Formula	Space group	Theory	D(E) averaged from about 0.4 eV below to about 0.4 eV above EF [states/eV per atom]	Spin polarisation of the electronic states near the Fermi level [%]	Largest local magnetic moment (spin contribution) [μB]
Al6Co4NiRh	Imm2	HSE12s	0.287	-21.27	1.629